Computed values

Task: estimate the HSE06 on r2SCAN geometries result for an extra Ni atom in amorphous Ta3N5 (charge 0, mean over cells' lowest sites) (remark: not checked against measurements; a learned potential made the glass; charge or spin leaves the guest in some cells; an electronic state is unsure).
Answer: E_sol (ref. free Ni atom) -3.53 eV

Task: estimate the r2SCAN result for Sn incorporated on the Zr sublattice in hexagonal zirconium diboride in #191 (chemical-potential range limited by precipitation of the pure elements or by vacancies forming spontaneously, without other compounds as competing phases) (remark: not checked against measurements; may not be converged with the cell's size).
Answer: Sn impurity formation energy in the Zr-rich limit, referenced to bulk Sn 6.68 eV and Sn impurity formation energy in the B-rich limit, referenced to bulk Sn 3.48 eV

Task: estimate the RPBE on r2SCAN geometries result for Cd incorporated on the Ta sublattice in hexagonal tantalum nitride in #189 (lowest-energy inequivalent site, rich limits bounded by the elemental phases or spontaneous vacancy formation, competing compounds not considered) (remark: not checked against measurements; may not be converged with the cell's size).
Answer: Cd impurity formation energy in the Ta-rich limit, referenced to bulk Cd 4.11 eV and Cd impurity formation energy in the N-rich limit, referenced to bulk Cd 2.14 eV

Task: estimate the RPBE on rescaled r2SCAN geometries result for one He atom captured by the Ru monovacancy in tetragonal intermetallic Ru2Al3 in #139 (He with 9 Al and 5 Ru neighbors, including vacancy formation, chemical potentials from gaseous He and pure Ru) (remark: not checked against measurements).
Answer: energy of solution ΔE_sol (ZPE not included) 3.91 eV and E_sol incl. r2SCAN ZPE 4.00 eV

Task: estimate the r2SCAN+rVV10 on rescaled r2SCAN geometries result for one Br atom captured by the Co monovacancy in cubic cobalt monosilicide in #198 (Br coordinated by 7 Si and 6 Co, vacancy formation energy included, Br referenced to Br2 gas and removed Co to elemental Co) (remark: not checked against measurements).
Answer: energy of solution ΔE_sol (ZPE not included) 8.10 eV and E_sol incl. r2SCAN ZPE 8.12 eV

Q: What does PBEsol on r2SCAN geometries give for an extra Co atom in amorphous SiO2 with one OH group to six Si (charge 0, mean over cells' lowest sites) (remark: not checked against measurements; the glass is a bond-switching model)?
A: The solution energy with bulk cobalt as the reference state is 3.39 eV and the E_sol (ref. free Co atom) is -2.43 eV.

Task: estimate the r2SCAN result for Fe incorporated on the Ti sublattice in hexagonal pentatitanium trisilicide in #193 (lowest-energy inequivalent site, rich limits bounded by the elemental phases or spontaneous vacancy formation, competing compounds not considered) (remark: not checked against measurements).
Answer: Fe impurity formation energy in the Ti-rich limit, referenced to bulk Fe 0.97 eV and Fe impurity formation energy in the Si-rich limit, referenced to bulk Fe -0.34 eV

Task: estimate the r2SCAN result for Cd incorporated on the Nb sublattice in cubic niobium carbide in #225 (chemical-potential range limited by precipitation of the pure elements or by vacancies forming spontaneously, without other compounds as competing phases) (remark: not checked against measurements).
Answer: Cd impurity formation energy in the Nb-rich limit, referenced to bulk Cd 3.97 eV and Cd impurity formation energy in the C-rich limit, referenced to bulk Cd 3.90 eV

Q: What does r2SCAN give for Os incorporated on the Ru sublattice in cubic intermetallic RuTi in #221 (remark: not checked against measurements)?
A: The Os impurity formation energy, referenced to bulk Os and bulk Ru is 0.06 eV.

Q: What does r2SCAN give for Ga incorporated on the Mo sublattice in cubic intermetallic Mo3Al in #223 (chemical-potential range limited by precipitation of the pure elements or by vacancies forming spontaneously, without other compounds as competing phases) (remark: not checked against measurements)?
A: The Ga impurity formation energy in the Mo-rich limit, referenced to bulk Ga is 1.31 eV and the Ga impurity formation energy in the Al-rich limit, referenced to bulk Ga is 0.97 eV.

Q: What does PBEsol on r2SCAN geometries give for Au on Ti's site in TiB2 in P6/mmm (remark: not checked against measurements; may not be converged with the cell's size)?
A: The Au impurity formation energy, referenced to bulk Au and bulk Ti is 7.50 eV.

Q: What does RPBE on r2SCAN geometries give for Ca incorporated on the Pd sublattice in hexagonal palladium silicide in #189 (lowest-energy inequivalent site, rich limits bounded by the elemental phases or spontaneous vacancy formation, competing compounds not considered) (remark: not checked against measurements)?
A: The Ca impurity formation energy in the Pd-rich limit, referenced to bulk Ca is 0.08 eV and the Ca impurity formation energy in the Si-rich limit, referenced to bulk Ca is -0.92 eV.

Q: What does r2SCAN give for interstitial Mo in orthorhombic zirconium disilicide in #63 (remark: not checked against measurements)?
A: The E_sol(Mo) vs. bulk Mo is 1.31 eV.

Q: What does optB86b-vdW on r2SCAN geometries give for Y on Ti's site in TiC in Fm-3m (remark: not checked against measurements)?
A: The Y impurity formation energy, referenced to bulk Y and bulk Ti is 3.27 eV.

Q: What does PBEsol on r2SCAN geometries give for an interstitial Co atom in low-density a-SiO2 (total charge +2, EF halfway between the band edges, sample mean over cells with the metal at each cell's lowest-energy site) (remark: not checked against measurements; the glass is a bond-switching model)?
A: The solution energy with bulk cobalt as the reference state is 5.29 eV and the E_sol (ref. free Co atom) is -0.53 eV.

Q: What does optB86b-vdW on r2SCAN geometries give for interstitial Zn in tetragonal tantalum in #136 (remark: not checked against measurements)?
A: The E_sol(Zn) vs. bulk Zn is 2.77 eV.

Task: estimate the DD-PBE0 on r2SCAN geometries result for Ag_i in a-C:H with 36 at.% H (in the 0 charge state, mean over the most stable site of each cell) (remark: not checked against measurements; the glass is a bond-switching model; charge or spin leaves the guest in some cells; an electronic state is unsure).
Answer: E_sol (ref. free Ag atom) -0.07 eV

Task: estimate the r2SCAN+rVV10 on rescaled r2SCAN geometries result for one Ar atom captured by the Al monovacancy in cubic rhodium aluminide in #221 (Ar with 8 Rh and 6 Al neighbors, including vacancy formation, chemical potentials from gaseous Ar and pure Al) (remark: not checked against measurements).
Answer: energy of solution ΔE_sol (ZPE not included) 8.26 eV and E_sol incl. r2SCAN ZPE 8.31 eV

Q: What does r2SCAN+rVV10 on rescaled r2SCAN geometries give for H trapped at a vacancy of N in TiTaN2 in I41/amd (H next to 3 Ti and 3 Ta, including the vacancy's formation, H taken from H2 gas, removed N referred to the pure element) (remark: not checked against measurements; the real crystal is probably full of vacancies, unlike this ideal one)?
A: The energy of solution ΔE_sol (ZPE not included) is 1.53 eV and the E_sol incl. r2SCAN ZPE is 1.58 eV.

Task: estimate the r2SCAN+rVV10 on r2SCAN geometries result for an extra Zn atom in borophosphosilicate glass at a 3:2:14 ratio of B to P to Si (total charge +1, EF halfway between the band edges, sample mean over cells with the metal at each cell's lowest-energy site) (remark: not checked against measurements; the glass is a bond-switching model).
Answer: solution energy with bulk zinc as the reference state 1.22 eV and E_sol (ref. free Zn atom) -0.46 eV

Q: What does PBEsol on rescaled r2SCAN geometries give for interstitial Cl in WN in Pm-3m (most stable site, Cl takes a site of N and pushes that atom out, Cl next to 4 W and 8 N, host N displaced off the lattice sites, Cl taken from HCl with release of H2) (remark: not checked against measurements; the lowest interstitial has a host atom off its site, which may take a high barrier to reach; in the undisturbed crystal it would dissolve less, bind to vacancies much more strongly and perhaps move faster)?
A: The energy of solution ΔE_sol (ZPE not included) is 3.92 eV and the E_sol incl. r2SCAN ZPE is 3.93 eV.

Q: What does r2SCAN+rVV10 give for one Ne atom in amorphous phase of ZnSnO3 (most stable site in a single supercell, center 2.29 Å from the nearest unperturbed host atom, shortest guest–host distance d(Ne–O) = 2.41 Å) (remark: not checked against measurements; a learned potential made the glass)?
A: The solution energy E_sol (gas-phase reference, negative = bound) is 0.45 eV and the change in zero-point energy on dissolution is 0.04 eV.

Q: What does r2SCAN give for Ru on Al's site in Ni2Al3 in P-3m1 (the lowest of the inequivalent sites) (remark: not checked against measurements)?
A: The Ru impurity formation energy, referenced to bulk Ru and bulk Al is 2.11 eV.

Q: What does PBEsol on r2SCAN geometries give for interstitial Be in tetragonal molybdenum disilicide in #139 (remark: not checked against measurements; may not be converged with the cell's size)?
A: The E_sol(Be) vs. bulk Be is 2.04 eV.